First-principles data

When WMo$_{2}$Te$_{6}$ (C2/m, monoclinic) (+1.2% biaxial strain in the (001) plane) is calculated with r2SCAN+rVV10, the strain energy is 1.775 meV per atom and the average in-plane normal stress (+ tensile, − compressive) is 0.863 GPa. When PtCo$_{3}$Al (Imm2, orthorhombic) (on the lattice of PtCu3Al) is calculated with r2SCAN meta-GGA, the calculated band gap is 0.00 eV.